1. β-Si3N4(0001) with 6.0 OH and 6.0 NH per nm², reaction O-H* + HfI4 → O-HfI3* + HI, 1.50 nm² cell, gas at 10 Pa: transition-state theory on r2SCAN+rVV10 (remark: this method missed its lab check on sticking probabilities; a lower path may exist; includes a surface proton's move; the slab has a lower form) lg(r_net / s⁻¹) per site, competing pathways excluded, T = 150 °C -4.8, lg(r_net / s⁻¹) per site, competing pathways excluded, T = 250 °C -1.8, lg(r_net / s⁻¹) per site, competing pathways excluded, T = 350 °C -1.6, lg(r_net / s⁻¹) per site, competing pathways excluded, T = 450 °C -1.5
2. a-HfO2 slab with 6.7 surface OH per nm², reaction O-H* + HfCp(NMe2)3 → O-Hf(C5H5)(NMe2)2* + HNMe2 (HfCp(NMe2)3 = (cyclopentadienyl)tris(dimethylamido)hafnium) at a full inhibitor layer of methanesulfonic acid (bound by MeSO3H + OH* → CH3SO3* + H2O; 4.2 per nm²), cell footprint 1.19 nm², gas pressure set to 10 Pa: transition-state theory on HSE06-D3(BJ)//r2SCAN+rVV10 (remark: not checked against measurements; a higher saddle may lie on the way; a product has no bond to the surface, and might desorb; a surface atom is drawn up, over an unknown barrier; an unconfirmed saddle; one patch of a glass that a learned potential made; with estimated vibrations) lg(r_net / s⁻¹) per site, competing pathways excluded, T = 150 °C -30.2, lg(r_net / s⁻¹) per site, competing pathways excluded, T = 250 °C -25.8, lg(r_net / s⁻¹) per site, competing pathways excluded, T = 350 °C -22.8
3. amorphous Al2O3 with 7.2 OH per nm², reaction OH* + phenol → OPh* + H2O, 1.11 nm² cell, gas at 10 Pa: transition-state theory on rev-vdW-DF2//r2SCAN+rVV10 (remark: this method missed its lab check on sticking probabilities; includes a surface proton's move; one patch of a glass that a learned potential made; other bonds change too; the slab has a lower form) lg(r_net / s⁻¹) per site, competing pathways excluded, T = 150 °C 3.0, lg(r_net / s⁻¹) per site, competing pathways excluded, T = 250 °C 2.3, lg(r_net / s⁻¹) per site, competing pathways excluded, T = 350 °C 1.7, lg(r_net / s⁻¹) per site, competing pathways excluded, T = 450 °C 1.3
4. bare TiN(100) surface, reaction [CHO2]* + Ru(tmm)(CO)3 → [CHO2]Ru(tmm)(CO)2* + CO (Ru(tmm)(CO)3 = tricarbonyl(trimethylenemethane)ruthenium) at a full inhibitor layer of HCOOH (bound by HCOOH → CHO2* + ½ H2; 5.6 per nm²), cell footprint 1.78 nm², gas pressure set to 10 Pa: transition-state theory on optB88-vdW//r2SCAN+rVV10 (remark: not checked against measurements; from a constrained structure, not a true saddle; with estimated vibrations) lg(r_net / s⁻¹) per site, competing pathways excluded, T = 150 °C -20.8, lg(r_net / s⁻¹) per site, competing pathways excluded, T = 250 °C -17.0, lg(r_net / s⁻¹) per site, competing pathways excluded, T = 350 °C -14.3
5. hydroxylated m-ZrO2(-111) surface (4.5 bridging OH/nm²), reaction Ru(tmm)(CO)3 → Ru(tmm)(CO)2* + CO (Ru(tmm)(CO)3 = tricarbonyl(trimethylenemethane)ruthenium) at a full inhibitor layer of trimethoxy(propyl)silane (bound by Si(nPr)(OMe)3 + H* → SiC5H13O2* + CH4O; 2.3 per nm²), cell footprint 1.33 nm², gas pressure set to 10 Pa: transition-state theory on optB88-vdW//r2SCAN+rVV10 (remark: not checked against measurements; from a constrained structure, not a true saddle; the final products' energy is unknown; with estimated vibrations) lg(r_net / s⁻¹) per site, competing pathways excluded, T = 150 °C -60.0, lg(r_net / s⁻¹) per site, competing pathways excluded, T = 250 °C -48.7, lg(r_net / s⁻¹) per site, competing pathways excluded, T = 350 °C -41.0
6. a-SiO2 slab with 4.1 surface OH per nm², reaction O-H* + TiCl4 → O-TiCl3* + HCl at a full inhibitor layer of bis(dimethylamino)dimethylsilane (bound by SiMe2(NMe2)2 + H* → SiC4H12N* + C2H7N; 2.1 per nm²), less one molecule per cell,, cell footprint 1.45 nm², gas pressure set to 10 Pa: transition-state theory on HSE06-D3(BJ)//r2SCAN+rVV10 (remark: not checked against measurements; a higher saddle may lie on the way; an unconfirmed saddle; one patch of a glass that a learned potential made; the reference layer relaxed to a lower form; the slab has a lower form; with estimated vibrations) lg(r_net / s⁻¹) per site, competing pathways excluded, T = 150 °C 0.8, lg(r_net / s⁻¹) per site, competing pathways excluded, T = 250 °C 0.6, lg(r_net / s⁻¹) per site, competing pathways excluded, T = 350 °C 0.6
7. bare Ru(0001), reaction HfCp2Cl2 → Hf(C5H5)2Cl* + Cl* (HfCp2Cl2 = dichlorobis(cyclopentadienyl)hafnium) at a full inhibitor layer of butanethiol (bound by BuSH → C4H9S* + ½ H2; 5.7 per nm²), 1.57 nm² cell, gas at 10 Pa: transition-state theory on optB88-vdW//r2SCAN+rVV10 (remark: not checked against measurements; a surface atom is drawn up, over an unknown barrier; from a constrained structure, not a true saddle; the final products' energy is unknown; the inhibitors move aside, over an unknown barrier; with estimated vibrations) lg(r_net / s⁻¹) per site, competing pathways excluded, T = 150 °C -59.4, lg(r_net / s⁻¹) per site, competing pathways excluded, T = 250 °C -48.5, lg(r_net / s⁻¹) per site, competing pathways excluded, T = 350 °C -41.0
8. clean Mo(110) surface, reaction Ru(EtCp)2 → Ru(EtCp)* + EtCp* (Ru(EtCp)2 = bis(ethylcyclopentadienyl)ruthenium) at a full inhibitor layer of bis(dimethylamino)dimethylsilane (bound by SiMe2(NMe2)2 → SiC6H17N2* + ½ H2; 2.0 per nm²), cell footprint 1.54 nm², gas pressure set to 10 Pa: transition-state theory on rev-vdW-DF2//r2SCAN+rVV10 (remark: not checked against measurements; from a constrained structure, not a true saddle; the inhibitors move aside, over an unknown barrier; the product can fall back, so it assumes a further step that takes 1 s; with estimated vibrations) lg(r_net / s⁻¹) per site, competing pathways excluded, T = 150 °C -10.4, lg(r_net / s⁻¹) per site, competing pathways excluded, T = 250 °C -11.2, lg(r_net / s⁻¹) per site, competing pathways excluded, T = 350 °C -11.6
9. clean Cu(111) surface, reaction [C5H4N]* + HfI4 → I* + [C5H4N]HfI3* at a full inhibitor layer of pyridine (bound by pyridine → C5H4N* + ½ H2; 4.7 per nm²), less one molecule per cell,, cell footprint 1.48 nm², gas pressure set to 10 Pa: transition-state theory on optB88-vdW//r2SCAN+rVV10 (remark: not checked against measurements; a higher saddle may lie on the way; a product has no bond to the surface, and might desorb; the product can fall back, so it assumes a further step that takes 1 s; with estimated vibrations) lg(r_net / s⁻¹) per site, competing pathways excluded, T = 150 °C 4.0, lg(r_net / s⁻¹) per site, competing pathways excluded, T = 250 °C 3.2, lg(r_net / s⁻¹) per site, competing pathways excluded, T = 350 °C 0.4
10. bare W(110), reaction Ru(tmm)(CO)3 → C7H5O3Ru* + H* (by C-H scission; Ru(tmm)(CO)3 = tricarbonyl(trimethylenemethane)ruthenium) at a full inhibitor layer of pyridine (bound by pyridine → C5H4N* + ½ H2; 4.7 per nm²), less one molecule per cell,, 1.48 nm² cell, gas at 10 Pa: transition-state theory on optB88-vdW//r2SCAN+rVV10 (remark: not checked against measurements; assumes that the H is carried off; from a constrained structure, not a true saddle; the inhibitors move aside, over an unknown barrier; the top may be a constrained point on the way into the layer; with estimated vibrations) lg(r_net / s⁻¹) per site, competing pathways excluded, T = 150 °C -4.8, lg(r_net / s⁻¹) per site, competing pathways excluded, T = 250 °C -4.5, lg(r_net / s⁻¹) per site, competing pathways excluded, T = 350 °C -4.3